GGA-PBEsol run on SrInB2O6 (R-3), Sn dopant on an In site, 1/4 substitution finished: substitutional energy = -2.1 eV
SevenNet-0 (machine-learned potential) run on LaYAgAl (P4mm) finished: average volume per atom = 26 Å³/atom
TASK run on Ca2CdI6 (C2/m), 2D form, thickness of 2 layers finished: E_vac − E_CBM = 3.1 eV
PBE0 run on CaMn2NAs (Cmcm), neutral B interstitial, 30-atom cell finished: computed largest gap near EF = 1.202 eV, computed highest occupied to lowest unoccupied eigenvalue gap = 1.202 eV, cell spin magnetic moment = 1 μ_B, largest single-site spin moment (m_max) = 3.633 μ_B
r2SCAN+D3(BJ) run on TiMo3Se8 (P-6m2), neutral H interstitial, 36-atom cell finished: maximum host-atom displacement Δr_max = 0.118 Å
rev-vdW-DF2 run on SnTe2 (P-3m1) finished: formation enthalpy = -0.1 eV per atom
PBEsol+D3 run on InGa4AlSb6 (P2), neutral Sb-site vacancy (next to 1 Al, 2 Ga and 1 In), 24 atoms per supercell finished: computed highest occupied to lowest unoccupied eigenvalue gap = 0.000 eV
HISS run on YRhPdIn(1 1 0) (F-43m), film thickness 4.7 Å finished: computed Eg = 0.0 eV
sX-LDA run on K3AgAu2As2 (C2/m) (remark: doubtful) finished: electron effective mass = 0.35 m_e
AM05 run on TiVNi2Ge4 (I4/mmm) (remark: doubtful: it includes the strain energy of another functional's geometry) finished: formation enthalpy = -0.3 eV per atom
HSEsol run on C15 Laves phase TaV2, Pb dopant on a vanadium site, 1/16 substitution finished: electronic DOS in a window of about ±0.4 eV centered on the Fermi energy = 0.508 states/eV per atom
BEEF-vdW run on CaMgTi2O6 (Pmn21) finished: average volume per atom = 11 Å³/atom